Simulation summary

## InRu3Ta2 (P4/mmm, #123), neutral Ta-site vacancy, 24-atom cell, from the pure elements
HSE06 hybrid DFT results
remark: doubtful: it includes the strain energy of another functional's geometry
formation energy: 1.40 eV

## La3Ni8Sn (Cm, #8), neutral Sn-on-Ni antisite (site 3 of 4), 36-atom cell, from the pure elements
DFT (PBEsol) results
formation energy: 0.29 eV

## Ag7Al (C2/m, #12), neutral Ag-site vacancy (next to 10 Ag and 2 Al), 32-atom cell, Ag-rich
HSE06 hybrid DFT results
remark: doubtful: it includes the strain energy of another functional's geometry
formation energy: 0.72 eV

## Au2Mg4Sn (R-3m, #166), neutral Mg-site vacancy (11-fold site), 28-atom cell, from the pure elements
SevenNet-l3i5 (machine-learned potential) results
formation energy: 0.64 eV

## Hf4Se10Ta (C2/m, #12), neutral Cu at an interstitial site, 30-atom cell, from the pure elements
r²SCAN-L results
remark: doubtful: it includes the strain energy of another functional's geometry
formation energy: 0.60 eV

## CuSn2GaO4 (C2/m), neutral O vacancy (next to 1 Cu, 2 Ga and 1 Sn), 32-atom cell, from the pure elements
BEEF-vdW results
remark: doubtful: it includes the strain energy of another functional's geometry
formation energy: 4.01 eV

## C5MoTiZr3 (Cm, #8), neutral C-site vacancy (site 5 of 5), 30-atom cell, from the pure elements
r²SCAN+D3(BJ)-ATM results
formation energy: -0.48 eV

## H2NiO5Se (C2/c, #15), neutral O-site vacancy (next to 2 H), 36-atom cell, from the pure elements
rSCAN results
remark: doubtful: it includes the strain energy of another functional's geometry
formation energy: 4.27 eV

## Ga4PAs3 (P-4m2), neutral P-on-As antisite (site 2 of 2), 32-atom cell, from the pure elements
DFT (PBEsol) results
formation energy: -0.16 eV

## Ni31Si12 (P321), neutral Si vacancy (site 5 of 5), 43-atom cell, Si-rich
AM05 results
remark: doubtful: it includes the strain energy of another functional's geometry
formation energy: 3.12 eV

## Al2CuPt2Ru (P-4m2, #115), neutral Cu-on-Pt antisite, 24-atom cell, from the pure elements
PET-MAD-S 1.6 (machine-learned potential) results
formation energy: 1.59 eV

## Cr3Nb2Si (R-3m, #166), neutral Cr-on-Nb antisite, 24-atom cell, from the pure elements
r2SCAN meta-GGA results
formation energy: 1.46 eV

## ordered PtSSe0.6Te0.4 (P3m1, #156), neutral Te-site vacancy (site 2 of 2), 45-atom cell, from the pure elements
SCAN+rVV10 results
remark: doubtful: it includes the strain energy of another functional's geometry
formation energy: 1.73 eV

## Nb3Pd2 (I4/mmm, #139), neutral O at an interstitial site, 25-atom cell, Pd-rich
SevenNet-l3i5 (machine-learned potential) results
formation energy: -0.95 eV

## ordered Mg0.125Zn0.875S0.625Se0.375 (Cm, #8), neutral Zn-site vacancy (site 5 of 7), 32-atom cell, from the pure elements
DFT-LDA results
remark: doubtful: it includes the strain energy of another functional's geometry
formation energy: 3.89 eV

## Pd3S2Sb2 (I213, #199), neutral Sb-on-S antisite, 28-atom cell, from the pure elements
rSCAN results
remark: doubtful: it includes the strain energy of another functional's geometry
formation energy: 0.78 eV